Calculated properties

formula & case & theory & remark & result \\
\hline
hydrogen-covered GaN(0001) & neutral Ca atom on Ga's site, H coverage of 3/4 monolayer, surface supercell of 1.05 nm² & r2SCAN+rVV10 & includes a rearrangement of the surface; the polar slab has an unscreened field & Bader charge of the Ca atom (in the top atomic layer (a covered site)) 1.53 e; Bader charge of the Ca atom (in the top atomic layer (a threefold site)) 1.56 e; q(Ca) from Bader partitioning, layer 3 1.46 e; Bader charge of Ca in layer 5 1.45 e \\
rhombohedral TiBaO$_{3}$ & Ca$_{Ba}$ center & DFT (r2SCAN) & - & Bader charge on Ca for defect charge state q = +2 1.65 e; Bader charge on Ca for defect charge state q = 0 1.65 e \\